Calculated properties

Crystal	Space group	System	Method	Remark	Energy of formation [eV]
WTaO₄	P-42₁m	Vac_W⁰ center, 24-atom supercell, referenced to the pure elements	PBE	-	-0.3
Ga₅P₃As₂	Cm	Vac_Ga⁰ center (site 1 of 5), 30-atom supercell, referenced to the pure elements	MACE-MPA-0 (machine-learned potential)	-	2.3
Ga2AlN2P	P3m1	neutral Ga vacancy (site 2 of 4), 36-atom cell, from the pure elements	PBEsol	-	3.2
MgIr₂Si	Fm-3m	Ir_Mg⁰ center, 32-atom supercell, referenced to the pure elements	PBEsol	-	3.0
TiHf₂Si₆	C222	Vac_Hf⁰ center, 36-atom supercell, referenced to the pure elements	SevenNet-0 (machine-learned potential)	-	3.0
HfMoN₂	P-6m2	Oᵢ⁰ center, 36-atom supercell, referenced to the pure elements	PBEsol	doubtful	-0.4
TiAl2	Cmmm	neutral C interstitial, 36-atom cell, Ti-rich	PBEsol	-	0.2
B₂SbAs	R3m	Vac_B⁰ center (next to 3 As and 1 Sb), 32-atom supercell, referenced to the pure elements	LDA	doubtful: it includes the strain energy of another functional's geometry	1.4
NbMo₂TaS₈	P-6m2	Hᵢ⁰ center, 36-atom supercell, referenced to the pure elements	PW91	doubtful: it includes the strain energy of another functional's geometry	-0.4
MgZnSSe	P3m1	Mgᵢ⁰ center, 48-atom supercell, referenced to the pure elements	MACE-MPA-0 (machine-learned potential)	-	0.5
TaWMo₃P₅	P3m1	Mo_P⁰ center (site 4 of 5), 30-atom supercell, referenced to the pure elements	PBE	doubtful: it includes the strain energy of another functional's geometry	5.1
InGa₃Se₃S	P3m1	Sᵢ⁰ center, 32-atom supercell, referenced to the pure elements	rev-vdW-DF2	doubtful: it includes the strain energy of another functional's geometry	0.0
SnGe₃	P1	Vac_Sn⁰ center (next to 1 Ge and 3 Sn), Sn-rich case, periodic cell with 24 atoms	LAK	doubtful: it includes the strain energy of another functional's geometry	0.4
WGeSi	I4mm	Ge_Si⁰ center, 27-atom supercell, referenced to the pure elements	PW91	doubtful: it includes the strain energy of another functional's geometry	0.7
Ag₅Pb₂O₆	P-31m	Pb_Ag⁰ center (3-fold site), 26-atom supercell, referenced to the pure elements	r²SCAN	-	-0.4
In₃GaAs₂Sb₂	Pm	Vac_In⁰ center (site 2 of 3), 32-atom supercell, referenced to the pure elements	MACE-MPA-0 (machine-learned potential)	-	1.1